{"compound": "Ta2Mo5", "space_group": "R-3m", "system": "(0001) surface, 6.4 Å film", "method": "PBEsol", "work function Φ [eV]": 4.04}
{"compound": "barium gallium oxide (Ba₂Ga₂O₅)", "space_group": "C2/m", "method": "r2SCAN", "remark": "doubtful", "hole effective mass mh* harmonically averaged over directions [m₀]": 1.409}
{"compound": "Ni-Ag-Sn compound Ni₂AgSn₄", "space_group": "R3̄m", "system": "point defect Cu_Ni, 1/8 substitution", "method": "PBEsol", "density of states within about 0.4 eV of the Fermi energy [states/eV per atom]": 0.376}
{"compound": "RhSbS3", "system": "Ni substituting for Rh in a sheet, 1 in 8", "method": "r2SCAN", "cell parameter a [angstrom]": 3.640, "b [angstrom]": 6.373, "separation of the outermost nuclei along the surface normal [angstrom]": 6.083, "average distance from the impurity site to the 6 nearest atoms [angstrom]": 2.471, "change in the in-plane area per atom [%]": 0.008}
{"compound": "Au-Cu compound Au₃Cu", "space_group": "R3̄m", "system": "(112̄0)-oriented surface, film thickness 8.5 Å", "method": "r²SCAN+SOC", "theoretical energy band gap [eV]": 0.00, "experiment": "bulk Au3Cu (ordered L1_2, Pm-3m): band gap 0 eV (metallic, no gap)"}
{"compound": "Ru2PtNiAl4", "space_group": "P4/mmm", "method": "r2SCAN", "density of states within about 0.4 eV of the Fermi energy [states/eV per atom]": 0.287}
{"compound": "NiAs-type aluminum monophosphide", "system": "point defect Ti_Al, 1/18 substitution", "method": "PBEsol", "substitution energy E_sub [eV]": -1.20}
{"compound": "Cd₃HgSeS₃", "space_group": "Amm2", "method": "vdW-DF3-opt1", "remark": "doubtful: it includes the strain energy of another functional's geometry", "heat of formation [eV per atom]": -0.56}